Simulation summary

Formula & Space group & System & expt. & Functional & Remark & Result \\
\hline
MgCdSi & P2/m & - & - & DFT-r2SCAN & - & heat of formation -0.02 eV/atom \\
AlGe3MoN5 & P-1, #2 & - & - & DFT-r2SCAN & - & heat of formation -0.23 eV/atom \\
Al3C & P-3m1, #164 & - & - & DFT-r2SCAN & - & heat of formation 0.05 eV/atom \\
Fe3Co3Rh2 & R-3m, #166 & - & - & DFT-r2SCAN & - & net spin moment 2.11 μB per atom \\
FeScGaAlN4 & Cm, #8 & - & - & DFT-r2SCAN & - & heat of formation -1.12 eV/atom \\
Sr2YSnN3 & P2_1/m, #11 & - & - & DFT-r2SCAN & - & density 5.22 g/cm3; decomposition energy ΔE_d (compound minus competing phases) 103 meV/atom; energy of cohesion 4.59 eV/atom \\
ScGaTiO5 & Pnma & no spin & - & r2SCAN+U & - & heat of formation -3.12 eV/atom \\
Mg3Bi2 & R-3, #148 & - & Mg3Bi2 (P-3m1): formation enthalpy = -36.5 kcal/mol & DFT-r2SCAN & - & heat of formation -0.29 eV/atom \\
CoFeSe3 & Pca21 & - & - & r2SCAN+rVV10 & - & V/N 19.9 Å³ per atom \\
Rb2TiSe2S & P-1, #2 & - & - & the RPA on formation and cohesion (on r2SCAN's orbitals) & from hcp Ti & compound formation energy from RPA total energies -1.45 eV/atom \\
KCo3Os4O12 (100) & Im-3, #204 & - & - & DFT-r2SCAN & - & work function Φ 4.76 eV \\
NiFe2Cl6 & P2/m, #10 & - & - & r2SCAN+U+rVV10 & - & V/N 23.3 Å³ per atom \\
Bi2Mg8Te5 (11-20) & P3m1, #156 & - & - & r2SCAN+rVV10 & - & E_vac − E_VBM 4.89 eV \\
ScSi3N5 & Pna2_1, #33 & - & - & DFT-r2SCAN & - & density 3.32 g/cm3; decomposition energy ΔE_d (compound minus competing phases) 163 meV/atom; energy of cohesion 5.98 eV/atom \\
DyV8O12 & I4_1/amd, #141 & - & - & r2SCAN+U & - & density 5.35 g/cm3; decomposition energy ΔE_d (compound minus competing phases) 37 meV/atom \\
Fe2GeO5 & Pnnm, #58 & - & - & DFT-HSE06 & - & calculated minimum direct band gap 3.67 eV; density 4.41 g/cm3; decomposition energy ΔE_d (compound minus competing phases) 36 meV/atom \\